Calculated properties

| compound | symmetry | functional | colour parameter L* | a* value | color parameter b* | C* (CIELAB color) |
|---|---|---|---|---|---|---|
| LaCu4Ag8 | I4/mmm, #139 | DFT-r2SCAN | 85 | 2 | 11 | 12 |
| La2Ni4GaSn3 | P-4m2, #115 | DFT-r2SCAN | 72 | 4 | 3 | 5 |
| WRu2 | C2/m, #12 | DFT-r2SCAN | 85 | -1 | 2 | 3 |
| La3Ni2RhSn3 | P-62m, #189 | DFT-r2SCAN | 77 | 2 | -1 | 2 |
| Zr2MoPd | P4/mmm, #123 | DFT-r2SCAN | 81 | -3 | 0.00 | 3 |
| Ca2PdGe3 | Fmmm, #69 | DFT-r2SCAN | 72 | -4 | 0.00 | 4 |
| BaLaNi2P2 | P-3m1, #164 | DFT-r2SCAN | 66 | 2 | 6 | 6 |
| Au6InAl | C2/m, #12 | DFT-r2SCAN | 87 | 0.00 | 11 | 11 |
| Rh7Ga3 | C2/m | DFT-r2SCAN | 84 | -1 | 1 | 1 |
| NbPdSe5 | Cmcm, #63 | r2SCAN+rVV10 | 74 | -1 | 8 | 8 |
| Sc8PSe3S3 | R-3m | DFT-r2SCAN | 72 | 1 | 32 | 32 |
| ZrTi2ZnN | P4/mmm, #123 | DFT-r2SCAN | 77 | 1 | -2 | 2 |